Simulation summary

ordered Mg₀.₅Hg₀.₅S (P3m1, no. 156); r²SCAN with HSE06 band edges; p-type pinning level above the valence band edge: 0.18 eV; n-type doping limit below the CBM: -0.33 eV